Simulation summary

We ran r²SCAN on an In atom (neighbours O at 2.11, 2.15, 2.18, 2.21, 2.21 and 2.24 Å; nearest metal Ga at 2.94 Å; 4.65 Å from the defect) at an O vacancy (charge +1; the missing O was bonded to 2 Ga and 3 Zn; nearest metals Ga at 1.6 Å, Zn at 2.3 Å, Zn at 2.4 Å, Ga at 2.4 Å and Zn at 2.4 Å) in InGaZnO$_4$ (amorphous, low density, 5.53 g/cm³) (remark: a learned potential made the glass; this form is never the stable one in HSE06) and found that its local s spin magnetization inside the PAW sphere is 0.003 electrons, its n$_p$↑ − n$_p$↓ within the atomic PAW sphere is 0.001 electrons and its d spin density integrated over the atom's PAW sphere is 0.001 electrons.